First-principles data

According to rev-vdW-DF2, the reaction Al(Cp)* → Al* + (Cp)* on Al/Cu-terminated η2-CuAl(001) (axes b < c < a) (remark: this method puts whole depositions too far uphill) has a reaction energy with each species adsorbed separately of -0.49 eV.

According to rev-vdW-DF2//r2SCAN+rVV10, the etch step (*GeF)(*Si)2SiF + H(g) → (*Si)2SiHF + *GeF• (H• breaking the Si-Ge dimer bond, from the Si side) on F/Si₀.₅Ge₀.₅(100)-(2×1) at a coverage of one F on each dimer atom (at a site with one Si that starts bonded to F at 1.60, Si at 2.35, Si at 2.36 and Ge at 2.47 Å, whose 2.47 Å bond breaks, 1.22 nm² cell) (remark: not checked against measurements; one random arrangement of the alloy) has a ΔE_rxn from isolated reactants to product of -2.01 eV.

At the rev-vdW-DF2//r2SCAN+rVV10 level, the reaction Mo(CO)6 → Mo(CO)5* + CO* (dissociative adsorption) on Co(0001) surface, no adsorbates or surface termination groups (0.84 nm² supercell) (remark: not checked against measurements; the product has a lower form) shows an energy of reaction, from isolated reactants to product of -2.65 eV.

According to optB88-vdW//rev-vdW-DF2, the elementary step H₂O* → OH* + H* on Ru(0001) precovered with 1.9 cyclopentadienyl groups per nm² (supercell area of 1.59 nm²) (remark: not checked against measurements) has a reaction energy with each species adsorbed separately of -0.52 eV.

According to optB88-vdW//rev-vdW-DF2, the cleavage of NH* to H* + N* on Rh(211) predosed to a coverage of 9.4 NH/nm² (supercell area of 1.07 nm²) (remark: not checked against measurements; the layer rearranges into a higher form than its reference, and a lower one may exist) has a reaction energy with each species adsorbed separately of 0.28 eV.

According to RPBE//rev-vdW-DF2, Ta(CH₃O)₄(NH₂)(ads) → Ta(CH₃O)₄(ads) + NH₂(ads) on ε-TaN(101̄1) (N termination) (remark: this method puts whole depositions too far uphill; a bond is so stretched that an adsorbate may be little more than its pieces) has a reaction energy with each species adsorbed separately of -1.51 eV.

According to RPBE//r2SCAN+rVV10, the reaction SiH4 → SiH3* + H* (dissociative adsorption) on Ti(0001) surface, no adsorbates or surface termination groups (1.19 nm² supercell) (remark: not checked against measurements; its electronic state is in doubt; other bonds change too; r2SCAN+rVV10's magnetism here may be an artefact) has an energy of reaction, from isolated reactants to product of -3.70 eV.

At the RPBE//rev-vdW-DF2 level, Al(CH₃)₃Cl* splitting into Al(CH₃)₂Cl* and CH₃* on the (110) facet of D0₂₃-ZrAl₃, Al-terminated (remark: this method puts whole depositions too far uphill) shows a reaction energy with each species adsorbed separately of -0.46 eV.